Computed values

Q: What does r2SCAN give for interstitial H in HfZrO₄ in Cmmm (remark: this charge state isn't settled)?
A: The d_min(H–Hf), q = -2 is 1.91 Å and the d_min(H–Hf), q = -3 is 2.03 Å.

Task: estimate the r2SCAN+rVV10 with HSE06 band edges result for an In atom occupying a Cd lattice site in hexagonal CdSe (Δμ_i = 0 for all elements, relative to the elemental phases) (remark: not checked against measurements).
Answer: E_form (E_F at midgap) -0.31 eV and q minimizing the formation energy E_f(q) at E_F = E_g/2 above the VBM 1 e

Q: What does r2SCAN+rVV10 give for Co-doped monoclinic HfO₂ (P21/c) with Co on 6.25% of cation sites and charge-compensating vacancies on 3.12% of O sites (stress-free, Hf₃₀Co₂O₆₂ SQS supercell, one configuration) (remark: not checked against measurements)?
A: The smallest pseudocubic lattice constant is 5.101 Å, the middle pseudocubic lattice parameter is 5.159 Å and the length of the longest pseudocubic cell edge is 5.268 Å.

Task: estimate the PBEsol + Landauer transport result for Ag-decorated Σ7 (21-30)[0001] STGB of HCP Ru (substitutional (Ru replaced), solute loading 3.28 atoms per nm²) (remark: the same calculation in r2SCAN missed its lab check on pure metals' clean boundaries; may not be converged).
Answer: solute-induced increase in specific grain boundary resistance 0.227 fΩ m², RA product 0.807 fΩ m², average electron reflection coefficient 54.0 % and G/A (Landauer) 0.6697 ×10¹⁵ S/m²

Q: What does r2SCAN+rVV10 with HSE06 band edges give for Gd on In's site in zinc-blende InAs in F-43m (remark: this method missed its lab check)?
A: The only stable charge state is 0.00 e.

Q: What does RPBE give for diffusion of an interstitial Al atom along the Σ5[001](210) symmetric tilt GB in NiAl (CsCl structure) (remark: not checked against measurements; the defect's lowest form includes an antisite, and might come apart)?
A: The point-defect segregation energy from bulk NiAl (negative if exothermic) is -3.56 eV.

Task: estimate the CCSD(T)//PBE0-D3(BJ) result for the gas-phase reaction Al(dmap)Cl2 → Al(CH3NCH2CH(CH3)O)Cl2 + CH3 (dmap: 1-dimethylamino-2-propoxide) (remark: not checked against measurements).
Answer: heat of reaction, ΔH, at 298 K 336.8 kJ/mol

Task: estimate the RPBE result for Ir-substituting Ti at the [001] symmetric tilt Σ5 (310) grain boundary in CsCl-type IrAl (areal solute density 1/0.85 nm⁻²) (remark: not checked against measurements).
Answer: segregation energy at the most stable site, relative to a substitutional site in bulk IrAl (negative = favorable segregation) -1.33 eV